Within r2SCAN shifted to the HSE06 gap, H3 O8 P2 Rb3 (space group C2/m) is found to have a refractive index at 589 nm (along b) of 1.53, a refractive index at 589 nm (at 34° from a) of 1.54 and a refractive index at 589 nm (at 16° from c) of 1.58.
Within r2SCAN+U+rVV10 shifted to the HSE06 gap, Cs₂TlTiBr₆ (cesium thallium titanium bromide) (space group P-1) is found to have a refractive index at 589 nm (at 22° from c) of 1.96, a refractive index at 589 nm (at 48° from a) of 1.98 and a refractive index at 589 nm (at 55° from b) of 1.99.
Sr₂BiCmO₆ (space group P2₁/c) was studied in r2SCAN shifted to the HSE06 gap, where its refractive index at 589 nm (nearly perpendicular to the ab plane) equals 2.27, its refractive index at 589 nm (at 22° from a) equals 2.29 and its refractive index at 589 nm (at 21° from b) equals 2.30.
Within r2SCAN shifted to the HSE06 gap, Sm₂PdO₄ (samarium palladium oxide) (space group Cmce) is found to have a refractive index at 589 nm (along a) of 2.10, a refractive index at 589 nm (along b) of 2.91 and a refractive index at 589 nm (along c) of 2.91.